| Crystal | System | Functional | Remark | Result |
|---|---|---|---|---|
| InGaZnO4 in the amorphous phase | Zn atom (bonded to 4 O; to 5 O without the defect; 2.48 Å from the defect) at an O vacancy (charge 0; the missing O was bonded to 1 In and 3 Zn; nearest metals Zn at 1.7 Å, Zn at 1.9 Å, In at 2.0 Å, Zn at 2.5 Å and Ga at 3.5 Å) | LAK on r2SCAN geometries | such values missed their lab check; a learned potential made the glass; it may ionize in a larger cell | ⁶⁷Zn quadrupolar coupling constant C_Q 29.6 MHz |
| amorphous oxide with a metal composition of In:Ga:Zn = 2:2:1 | Zn atom (bonded to 4 O; 3.57 Å from the defect) at interstitial H (charge -1; as a hydroxyl; nearest metals Zn at 2.5 Å, In at 2.7 Å, In at 2.8 Å, Ga at 2.9 Å and Zn at 2.9 Å) | LAK on r2SCAN geometries | such values missed their lab check; a learned potential made the glass; it may ionize in a larger cell; metals trap two of the electrons, and in HSE06 such forms are almost never as stable as charge +1; includes a lasting rearrangement of the glass | ⁶⁷Zn quadrupolar coupling constant C_Q -11.8 MHz |
| amorphous oxide with a metal composition of In:Ga:Zn = 2:1:1 | Zn atom (bonded to 4 O at 1.90 to 2.08 Å), undefected host, quenched structure no. 7 | HSE06 on r2SCAN geometries | such values missed their lab check; a learned potential made the glass | ⁶⁷Zn quadrupolar coupling constant C_Q -22.0 MHz |
| amorphous oxide with a metal composition of In:Ga:Zn = 1:1:2 | Zn atom (bonded to 4 O; 3.14 Å from the defect) at interstitial H (charge +1; as a hydroxyl; nearest metals Ga at 2.4 Å, Ga at 2.6 Å, In at 2.8 Å, Zn at 3.1 Å and In at 3.3 Å) | r2SCAN | such values missed their lab check; a learned potential made the glass | ⁶⁷Zn quadrupolar coupling constant C_Q -24.6 MHz; quadrupole asymmetry parameter η 0.14 |